Task: estimate the r2SCAN+rVV10 result for the reaction Ti-O + H2 → Ti-H + H-O of one molecule with one Ti-O bond in glassy TiO2 (transition state for attack at the Ti of one TiO6 unit, on a typical 1.92 Å bond whose leaving O is shared by 3 Ti at 97° and 155° to it) (remark: a learned potential made the glass; other bonds change too; reducing the cations instead may be far more favourable; the attacked bond doesn't fully break).
Answer: QTAIM charge of the attacked Ti center 2.19 e, leaving O Bader charge -1.22 e, q_Bader(attacking H of the molecule) -0.41 e and Bader charge q(H) of the transferred atom 0.60 e